First-principles data

| formula | space group | method | first-shell Ag bond distance (max.) [Å] |
|---|---|---|---|
| AgC2N3 | Pnma | r2SCAN | 2.076 |